Computed values

formula & space group & case & theory & remark & result \\
\hline
GaN & - & Cl diffusing interstitially, path: the lowest for long-range travel within one plane, charge -1 & HSE06 & a rival form or path lies close; not checked against measurements & lowest eigenvalue of the saddle-point elastic dipole tensor relative to the orientation-averaged ground state (positive for lattice expansion) 1.8 eV; intermediate principal component of the activation elastic dipole, saddle point minus orientation-averaged ground state (positive if it expands the crystal) 6.6 eV; largest principal value of the saddle-point elastic dipole tensor relative to the orientationally averaged ground-state dipole tensor (positive for lattice expansion) 9.8 eV \\
amorphous silicon oxycarbide with 9% C and no H (modelled as Si42C10O64) & - & reaction Si-C + HF → Si-F + H-C of one molecule with one Si-C bond, at one 2.05 Å bond picked for a low transition state, with the attacked Si bonded to 2 O and 2 C, and the leaving C to 4 Si at angles of 100°, 101° and 113° to the bond & transition-state theory on r2SCAN+rVV10 & not checked against measurements; the glass is a bond-switching model; no tunnelling or back reaction & log10(A/s⁻¹) at 25 °C (ZPE term included in A) 12.6; log10(k/s⁻¹) at 400 °C, with the molecule already next to the bond 2.8; log10(r/s⁻¹) for the per-bond rate r at 400 °C and an equilibrium gas pressure of 1 bar -0.8; log10(A/s⁻¹) at 400 °C (ZPE term included in A) 12.1; log10(k/s⁻¹) at 900 °C, with the molecule already next to the bond 6.6; log10(r/s⁻¹) for the per-bond rate r at 900 °C and an equilibrium gas pressure of 1 bar 2.0 \\
Sc/Ta co-substituted Pca2₁ Hf$_{0.5}$Zr$_{0.5}$O$_{2}$ (Sc on 12.5% of cation sites, Ta on 12.5% of cation sites) & - & zero stress, single Hf$_{12}$Zr$_{12}$Sc$_{4}$Ta$_{4}$O$_{64}$ SQS, homogeneous polarization switching via the tetragonal phase & r2SCAN+rVV10 & not checked against measurements & polarization switching barrier 69.0 meV per formula unit; energy of the switched state relative to the initial state, with the dopant sites unchanged -1.3 meV per formula unit; P$_{s}$ along c (ΔP/2) 54.3 μC cm⁻² \\
H/ZnO(10$\bar{1}$0) (wurtzite, 11.9 H nm⁻² on the clean surface) & - & removal of one surface atom as H2O(g), surface unit cell of 1.34 nm² & r2SCAN+rVV10 & not checked against measurements; an upper bound & energy of removal at the most favourable site found, using surface ligands where any are needed 1.79 eV \\
clean Si(001)-2×1 with its top two layers of Ge & - & reaction Si2H6(g) → Si2H5* + H* (dissociative adsorption) at the two atoms of one dimer (bare Ge and bare Ge), surface cell area 2.36 nm² & RPBE//r2SCAN+rVV10 & not checked against measurements & adsorption energy before reaction (negative if bound) 0.23 eV; reaction energy relative to the separated reactants -0.66 eV \\
single Pd adatom on the Ta(110) surface & - & - & r2SCAN+rVV10 & - & closest Ta separation at the energetically most favourable adsorption site 2.56 Å; adsorption height at the most stable site, measured from the clean surface's topmost atom 1.90 Å; Bader charge at the lowest-energy site -0.80 e; absolute value of the Hirshfeld-projected spin moment on the adatom, most stable site 0.00 μB \\
gas-phase dissociation GaMe(Me-amd)⁺ → GaMe⁺ + Me-amd & - & Me-amd: N,N'-dimethylacetamidinato & ωB97M-V//ωB97X-D3(BJ) & not checked against measurements & dissociation energy at 0 K 4.91 eV \\
Al5Mo & R-3c & r2SCAN structure & LAK + Boltzmann transport with a constant mean free path & the same calculation in r2SCAN missed its lab check & apparent Hall density at T = 295 K based on the magnitude of the average R$_{H}$ 1.62 ×10²² cm⁻³; μ$_{H}$(295 K) per nm of mean free path 1.79 cm² V⁻¹ s⁻¹ \\
zinc-blende-type Ga$_{0.75}$Sc$_{0.25}$N alloyed with Y at a cation fraction of 2.08% & - & fully relaxed, single Ga$_{35}$Sc$_{12}$YN$_{48}$ SQS & LDA & the same calculation in HSE06 missed its lab check & calculated band gap (counting any defect levels) 2.5 eV \\
bare W(110) versus amorphous Si3N4 with 4.3 NH2 and 4.3 NH per nm² & - & initial uptake of methoxo(methyl)bis(methylcyclopentadienyl)hafnium after the inhibitor butanal (100 Pa; a full layer wherever it stays), precursor at 10 Pa & transition-state theory on optB88-vdW//r2SCAN+rVV10 (no better than guessing on published processes) & r2SCAN+rVV10 missed its lab check on sticking probabilities; first steps on ideal surfaces, not a film's selectivity; one patch of a glass that a learned potential made; the slab has a lower form; this approach missed its lab check on selectivity; uptake on W(110) may be too high & log10 of the uptake rate ratio of W(110) to Si$_{3}$N$_{4}$ at 150 °C -12.3; log10 of the uptake rate ratio of W(110) to Si$_{3}$N$_{4}$ at 250 °C -9.8; log10 of the uptake rate ratio of W(110) to Si$_{3}$N$_{4}$ at 350 °C -8.1 \\
gaseous In(O2CH) & - & name: (formato)indium & r2SCAN-D4//ωB97X-D3(BJ) & not checked against measurements & ionisation energy (vertical) 9.01 eV; adiabatic ionization energy 8.91 eV; electron affinity (vertical) 0.39 eV; adiabatic electron affinity E$_{ea}$ 0.44 eV; anion vertical electron detachment energy (VEDE) 0.60 eV \\
gas-phase dissociative ionization e⁻ + triaz → (CH3)2CHNNNC(CH3)2 + H⁺ + 2 e⁻ & - & parent molecule: the neutral radical of the 1,3-diisopropyltriazenido ligand & B2GP-PLYP-D3(BJ)//ωB97X-D3(BJ) & not checked against measurements & thermochemical threshold E$_{th}$(0 K) 14.90 eV \\
the gas-phase dissociative electron attachment e⁻ + OAc → CH3CO⁻ + O & - & parent molecule: the neutral radical of the acetato ligand & PBE0-D3(BJ)//ωB97X-D3(BJ) & not checked against measurements & thermochemical threshold E$_{th}$(0 K) 4.24 eV \\
amorphous In-Zn oxide (In:Zn = 5:1) & - & O atom (of those within 4 Å) whose 1s level changes most at an O vacancy (charge +2) & LAK ΔSCF on r2SCAN geometries & not checked against measurements; a learned potential made the glass; without the cell's charged background, about 0.2 eV higher per unit of positive charge; some sites aren't minima in HSE06; some sites include a lasting rearrangement of the glass & average O 1s binding energy shift of 8 sites with respect to the O average in the defect-free film 0.41 eV; O 1s chemical shift with respect to the average O 1s binding energy in the defect-free film, lowest of 8 sites -0.17 eV; XPS binding-energy shift of O 1s from the oxygen average in the defect-free film (highest value among 8 sites) 0.82 eV \\
ZrSiO4 & I41/amd & interstitial As, in the lowest form on its migration path & HSE06 & a rival form or path lies close; not checked against measurements & relaxation volume for q = -1, E$_{F}$ at the VBM 16.2 Å3; defect relaxation volume in charge state -1 at E$_{F}$ = E$_{CBM}$ 11.8 Å3 \\
reactant complex of the gas-phase reaction Ru(EtCp)(dmpd) + Si(OH)(NH2)3 → Ru(OSi(NH2)3)(dmpd) + EtCpH & - & singlet; second reactant: a molecular model of a silanol on nitride; surface modeled: silicon nitride; EtCpH: 1-ethylcyclopentadiene, dmpd: 2,4-dimethylpentadienyl & PBE0-D3(BJ)//ωB97X-D3(BJ) & not checked against measurements & H − H(separated reactants) at 298 K -35.5 kJ/mol \\
clean W(110) & - & reaction [C5H4N]* + Mo(CO)6 → [C5H4N]Mo(CO)5* + CO at a full inhibitor layer of pyridine (bound by pyridine → C5H4N* + ½ H2; 4.7 per nm²), less one molecule per cell,, 1.48 nm² periodic slab, gas held at 10 Pa & transition-state theory on rev-vdW-DF2//r2SCAN+rVV10 & not checked against measurements; from a constrained structure, not a true saddle; other bonds change too; the top may be a constrained point on the way into the layer; with estimated vibrations & log10 of the net rate per site in s⁻¹ at 150 °C, ignoring competing reactions -13.4; log10 of the net rate per site in s⁻¹ at 250 °C, ignoring competing reactions -11.3; log10 of the net rate per site in s⁻¹ at 350 °C, ignoring competing reactions -9.8 \\
Si(100)-(2×1), with one H on each dimer atom versus amorphous Si3N4 with 4.3 NH2 and 4.3 NH per nm² & - & initial uptake of SiH3(NSi2H6) with no inhibitor, P$_{prec}$ = 10 Pa & transition-state theory on r2SCAN+rVV10 (no better than guessing on published processes) & this method missed its lab check on sticking probabilities; first steps on ideal surfaces, not a film's selectivity; one patch of a glass that a learned potential made; the slab has a lower form; this approach missed its lab check on selectivity; uptake on Si3N4 may be too low & log10 uptake selectivity (rate on H-terminated Si over rate on Si$_{3}$N$_{4}$) at 150 °C -12.7; log10 uptake selectivity (rate on H-terminated Si over rate on Si$_{3}$N$_{4}$) at 250 °C -10.2; log10 uptake selectivity (rate on H-terminated Si over rate on Si$_{3}$N$_{4}$) at 350 °C -8.5 \\
SiHF$_{2}$* dissociation to SiF$_{2}$* + H* on Si-terminated IrSi(011) (cell axes ordered b < a < c) & - & - & rev-vdW-DF2 & this method missed its lab check; the barrier may be far too high, as the path may not begin at the reactant's lowest pose & activation energy from the adsorbed reactant 0.45 eV \\
H:Si(001)-2×1 with one Sn atom paired with the first atom in its dimer & - & reaction H* + H* → H2(g) (recombinative desorption) at neighbouring atoms of two dimers in one row (Si-H and Si-H), surface cell area 2.36 nm² & rev-vdW-DF2//r2SCAN+rVV10 & not checked against measurements & reaction energy with products at infinite separation 2.24 eV; reaction energy ΔE before by-product desorption, products adsorbed 2.17 eV; E$_{des}$ of the gaseous product 0.08 eV \\
gas-phase ion-pair formation e⁻ + CuCp(PF3) → Cu(PF3)⁺ + Cp⁻ + e⁻ & - & - & ωB97M-V//ωB97X-D3(BJ) & not checked against measurements & thermochemical threshold E$_{th}$(0 K) 8.42 eV \\
wurtzite BeO & P6$_{3}$mc & V$_{\mathrm{O}}$ center, charge-state-specific ground-state geometry & r2SCAN & not checked against measurements & (+/0) charge transition level above the VBM 3.33 eV; pressure coefficient of ε(+1/0) − E$_{V}$ -22 meV/GPa; pressure coefficient of the depth of the (+1/0) charge transition level below the conduction band edge 71 meV/GPa \\
β-Si$_{3}$N$_{4}$ (0001) with surface densities of 6.0 nm⁻² for NH$_{2}$ and 6.0 nm⁻² for NH & - & C atom (in C6H18HfN3; bonded to 2 H, N and C; one of 2 alike) of the adsorbed product of the step N-Hf(NEtMe)3* + NH3 → N-Hf(NH2)(NEtMe)2* + HNEtMe (earlier: Hf(NEtMe)4 binds at N-H and loses NEtMe as HNEtMe), adsorption density 0.67 nm⁻² & HSE06 ΔSCF on r2SCAN+rVV10 geometries & not checked against measurements; the product may have lower forms & C 1s binding energy shift relative to C bonded to 2 H, N and C in gas-phase Hf(NEtMe)4 -1.68 eV \\
rutile SnO$_{2}$ & - & O$_{\mathrm{i}}$ center, +1 charge state, C1 symmetry, close to C2 & PBEsol at r2SCAN's lattice & - & O–O bond length at the defect 1.348 Å \\
amorphous HfO$_{2}$ with 6.7 OH groups/nm² & - & surface Hf atom (bonded to 6 O, and to N of the adsorbate; 3.2 Å below the adsorbate-free surface's top heavy atom) beside intact adsorbed SiMe3(NMe2), adsorption density 0.84 nm⁻² & r2SCAN+rVV10 & one small patch, and a learned potential made the glass & length of the shortest hafnium–oxygen bond 2.02 Å; distance from Hf to its farthest bonded O neighbor 2.29 Å; Hf–N bond length to the adsorbate 2.67 Å \\
amorphous InGaZnO4 (cooled at 3 K/ps) & - & Ga atom (bonded to 4 O; to 5 O without the defect; 2.38 Å from the defect) at an O vacancy (charge 0; the missing O was bonded to 1 In and 2 Ga; nearest metals Ga at 1.7 Å, In at 1.9 Å, Ga at 2.4 Å, In at 3.3 Å and Ga at 3.4 Å) & r2SCAN & such values missed their lab check; a learned potential made the glass & ⁷¹Ga quadrupole coupling constant (C_Q) -22.6 MHz; η$_{Q}$ 0.67 \\
La on Hf's site in a stack of monoclinic HfO$_{2}$(010) between W(110) electrodes & - & 2.6 Å from the electrode surface plane at interface 1, coordinated by 5 O, 9.4×10¹³ cm⁻² & PBEsol & one site in one model & number of electrons transferred from the defect to the electrode (Bader) -0.30; Bader partial charge of La 1.85 e \\
Si in fcc Ir (at the Σ3 (112)[1$\bar{1}$0] STGB) & - & solute concentration per unit boundary area: 1.38 nm⁻² & PBEsol & the same calculation in r2SCAN missed its lab check & E$_{seg}$ at the most stable site (reference: most stable site in bulk Ir, negative = bound) -0.51 eV \\
insertion reaction ZnCl$_{2}$ + SiF$_{2}$ → Zn(SiClF$_{2}$)Cl in the gas phase & - & - & PBE0-D3(BJ)//ωB97X-D3(BJ) & - & enthalpy change of the reaction at 298 K -151.8 kJ/mol \\
O$_{2}$ adsorption on Ge(100)-2×1 with a single H on each atom of every dimer & - & molecularly adsorbed at 0.78 per nm² & r2SCAN+rVV10 & at best metastable, as a reacted form is lower in r2SCAN+rVV10; a bond of the surface opens & shortest O-Ge bond length between adsorbate and surface 1.82 Å; largest change in O-O bond length on adsorption 0.269 Å \\
gas-phase dissociative electron attachment e⁻ + Ti(NEtMe)4 → Ti(NEtMe)3 + NEtMe⁻ & - & - & r2SCAN-D4//ωB97X-D3(BJ) & not checked against measurements & thermochemical threshold E$_{th}$(0 K) 2.81 eV \\
bare (010) surface of NiSi (space group Pnma, b < a and b < c) & - & Cl atom (bonded to Si of the surface) of reacted TiCl4 (split into Cl3Ti (on Ni and Si) and Cl (on Si)), adsorption density 0.89 nm⁻² & r2SCAN on r2SCAN+rVV10 geometries & the thin slab distorts; the surface is metastable, as it has a lower form; other products may be lower & ground-state partial charge on Cl from Bader analysis -0.75 e; Cl Bader charge (core-hole state, incl. hole charge) -0.07 e; Bader electrons gained by the adsorbate upon core-hole creation (overestimates the charge transfer) 0.45 \\